TiMoN2 (P-6), molybdenum-site niobium (site 1 of 3), 16.7% Nb / r²SCAN / electronic DOS in a window of about ±0.4 eV centered on the Fermi energy 0.159 states/eV per atom